Computed values

Crystal  Case  Method  Remark  Result
Si dangling bond (backed by two O and one Si) with added OH near the interface of SiO2 on Si(111)  1.4 Å into the a-SiO₂ from interface 1  HISS  one site in one model; the site was built around H, so may be tight; a lower structure may be missing; not checked against measurements  OH binding energy (positive = bound) vs. the free radical, charge state 0 before and after 5.79 eV; Eb (positive = bound) vs. free OH radical, EF = E_VBM of Si 4.99 eV; OH binding energy vs. the free radical, positive when bound, EF at Si mid-gap 5.70 eV; binding energy (positive if bound) relative to a free OH radical, Fermi level at the CBM of Si 5.79 eV
a regular Si-Si bond with added OH near the interface of SiO2 on Si0.75Ge0.25(001) strained to Si  1.6 Å into the Si0.75Ge0.25 from interface 1  hybrid DFT (HSE06)  one site in one model; a lower structure may be missing; not checked against measurements  OH binding energy (positive = bound) vs. the free radical, charge state +1 before and after 4.63 eV; OH dissociation energy to the free OH radical, Fermi level at the valence-band edge of Si₀.₇₅Ge₀.₂₅ 3.51 eV; Eb (>0 bound, free OH radical reference) at midgap EF of Si₀.₇₅Ge₀.₂₅ 3.05 eV; energy released on binding a free OH radical, EF at the CBM of Si₀.₇₅Ge₀.₂₅ 2.60 eV
As dangling bond (backed by one Al, one Ga and one In) with added OH near the interface of Al2O3 on As-terminated In0.5Ga0.5As(001)  depth 1.1 Å in the In₀.₅Ga₀.₅As, upper As-terminated (001) face against Al₂O₃, interface 1  HISS  one site in one model; the site was built around H, so may be tight; a lower structure may be missing; the passivant doesn't stay bonded at the defect; the defect moves or rebonds away from this site; not checked against measurements  OH binding energy (positive = bound) vs. the free radical, charge state 0 before and after 4.18 eV; OH dissociation energy to the free OH radical, Fermi level at the valence-band edge of In₀.₅Ga₀.₅As 3.51 eV; Eb (>0 bound, free OH radical reference) at midgap EF of In₀.₅Ga₀.₅As 3.93 eV; energy released on binding a free OH radical, EF at the CBM of In₀.₅Ga₀.₅As 4.11 eV